| formula | symmetry | system | method | theoretical E_g [eV] |
|---|---|---|---|---|
| Co₄Ni₃ (110) surface | Immm | slab thickness = 4.0 Å | PBEsol+SOC | 0.00 |
| Au₃AgZn₄ (112̄0) surface | R3̄m | slab thickness = 6.6 Å | HSE06 | 0.00 |
| ordered Hg₀.₂₅Zn₀.₇₅Te (010) surface | Cm | slab thickness = 8.7 Å | BEEF-vdW | 1.36 |
| Nb₃ZnIn₂ | P4/mmm | - | MGGAC | 0.00 |